Computed values

Q: What does r²SCAN+rVV10 give for glassy GeTeSe (atomic ratio Ge:Te:Se = 26:31:43) (remark: a learned potential made the glass; this method failed its lab check; its conductivities tend to be low)?
A: The harmonic (Allen-Feldman) thermal conductivity at 100 K is 0.118 W/(m·K), the harmonic (Allen-Feldman) thermal conductivity at 150 K is 0.123 W/(m·K), the harmonic (Allen-Feldman) thermal conductivity at 200 K is 0.126 W/(m·K), the harmonic (Allen-Feldman) thermal conductivity at 250 K is 0.127 W/(m·K), the harmonic (Allen-Feldman) thermal conductivity at 400 K is 0.129 W/(m·K) and the harmonic (Allen-Feldman) thermal conductivity at 500 K is 0.129 W/(m·K).

Q: What does r²SCAN+rVV10 give for glassy SiBN:H (5 at.% Si, 60 at.% B, 27 at.% N and 8 at.% H, 2.475 g/cc) (remark: a learned potential made the glass; this method failed its lab check; its conductivities tend to be low)?
A: The harmonic (Allen-Feldman) thermal conductivity at 600 K is 1.94 W/(m·K).

Task: estimate the r²SCAN+rVV10 result for glassy GeAsTeSe (atomic ratio Ge:As:Te:Se = 15:27:15:43) (remark: a learned potential made the glass; this method failed its lab check; its conductivities tend to be low).
Answer: harmonic (Allen-Feldman) thermal conductivity at 100 K 0.122 W/(m·K), harmonic (Allen-Feldman) thermal conductivity at 150 K 0.128 W/(m·K), harmonic (Allen-Feldman) thermal conductivity at 200 K 0.131 W/(m·K), harmonic (Allen-Feldman) thermal conductivity at 250 K 0.133 W/(m·K), harmonic (Allen-Feldman) thermal conductivity at 400 K 0.135 W/(m·K) and harmonic (Allen-Feldman) thermal conductivity at 500 K 0.135 W/(m·K)

Q: What does r²SCAN+rVV10 give for glassy Al–Zr–O (29.9 at.% Al, 8.4 at.% Zr and 61.7 at.% O) (remark: a learned potential made the glass; this method failed its lab check; its conductivities tend to be low)?
A: The harmonic (Allen-Feldman) thermal conductivity at 600 K is 1.58 W/(m·K).

Task: estimate the r²SCAN+rVV10 result for glassy SiB0.065N0.234 (2.387 g/cc) (remark: a learned potential made the glass; this method failed its lab check; its conductivities tend to be low).
Answer: harmonic (Allen-Feldman) thermal conductivity at 100 K 0.435 W/(m·K), harmonic (Allen-Feldman) thermal conductivity at 150 K 0.591 W/(m·K), harmonic (Allen-Feldman) thermal conductivity at 200 K 0.684 W/(m·K), harmonic (Allen-Feldman) thermal conductivity at 250 K 0.740 W/(m·K), harmonic (Allen-Feldman) thermal conductivity at 400 K 0.815 W/(m·K) and harmonic (Allen-Feldman) thermal conductivity at 500 K 0.836 W/(m·K)

Q: What does r²SCAN+rVV10 give for glassy SiC:H (22 at.% Si, 57 at.% C and 21 at.% H, 2.175 g/cc) (remark: a learned potential made the glass; this method failed its lab check; its conductivities tend to be low)?
A: The harmonic (Allen-Feldman) thermal conductivity at 600 K is 1.03 W/(m·K).

Q: What does r²SCAN+rVV10 give for glassy Hf–Si–Al–Ti–O (18.3 at.% Hf, 8.1 at.% Si, 3.7 at.% Al, 3.7 at.% Ti and 66 at.% O) (remark: a learned potential made the glass; this method failed its lab check; its conductivities tend to be low)?
A: The harmonic (Allen-Feldman) thermal conductivity at 600 K is 0.865 W/(m·K).

Q: What does r²SCAN+rVV10 give for glassy GeTe9 (remark: a learned potential made the glass; this method failed its lab check; its conductivities tend to be low)?
A: The harmonic (Allen-Feldman) thermal conductivity at 100 K is 0.125 W/(m·K), the harmonic (Allen-Feldman) thermal conductivity at 150 K is 0.129 W/(m·K), the harmonic (Allen-Feldman) thermal conductivity at 200 K is 0.130 W/(m·K), the harmonic (Allen-Feldman) thermal conductivity at 250 K is 0.131 W/(m·K), the harmonic (Allen-Feldman) thermal conductivity at 400 K is 0.132 W/(m·K) and the harmonic (Allen-Feldman) thermal conductivity at 500 K is 0.132 W/(m·K).

Task: estimate the r²SCAN+rVV10 result for glassy Ta–Ga–O (18.8 at.% Ta, 13.6 at.% Ga and 67.5 at.% O) (remark: a learned potential made the glass; this method failed its lab check; its conductivities tend to be low).
Answer: harmonic (Allen-Feldman) thermal conductivity at 100 K 0.357 W/(m·K), harmonic (Allen-Feldman) thermal conductivity at 150 K 0.477 W/(m·K), harmonic (Allen-Feldman) thermal conductivity at 200 K 0.562 W/(m·K), harmonic (Allen-Feldman) thermal conductivity at 250 K 0.625 W/(m·K), harmonic (Allen-Feldman) thermal conductivity at 400 K 0.734 W/(m·K) and harmonic (Allen-Feldman) thermal conductivity at 500 K 0.771 W/(m·K)

Q: What does r²SCAN+rVV10 give for glassy Si–La–O (22.4 at.% Si, 13.1 at.% La and 64.5 at.% O) (remark: a learned potential made the glass; this method failed its lab check; its conductivities tend to be low)?
A: The harmonic (Allen-Feldman) thermal conductivity at 600 K is 0.727 W/(m·K).

Task: estimate the r²SCAN+rVV10 result for glassy Nb–Ti–O (17.4 at.% Nb, 13.1 at.% Ti and 69.6 at.% O) (remark: a learned potential made the glass; this method failed its lab check; its conductivities tend to be low).
Answer: harmonic (Allen-Feldman) thermal conductivity at 600 K 1.06 W/(m·K)

Q: What does r²SCAN+rVV10 give for glassy GeAsTe (atomic ratio Ge:As:Te = 24:20:56) (remark: a learned potential made the glass; this method failed its lab check; its conductivities tend to be low)?
A: The harmonic (Allen-Feldman) thermal conductivity at 100 K is 0.120 W/(m·K), the harmonic (Allen-Feldman) thermal conductivity at 150 K is 0.124 W/(m·K), the harmonic (Allen-Feldman) thermal conductivity at 200 K is 0.126 W/(m·K), the harmonic (Allen-Feldman) thermal conductivity at 250 K is 0.127 W/(m·K), the harmonic (Allen-Feldman) thermal conductivity at 400 K is 0.128 W/(m·K) and the harmonic (Allen-Feldman) thermal conductivity at 500 K is 0.128 W/(m·K).